Within BEEF-vdW, Ru$_2$LaAs$_2$ in I4/mmm is found to have a density of 8.41 g/cm³ and a states at Fermi level of 0.53 per eV per atom.

AlInSe$_2$ in I4/mcm was studied in r²SCAN+rVV10, where its energy of formation equals -0.8 eV/atom.

Within HSE06, charge-disproportionated calcium ferrate(IV) is found to have an energy of formation of -2.1 eV/atom.

Within r2SCAN, Na2Pd3H9 in P-3m1 is found to have a net moment of 0.0 μB/atom.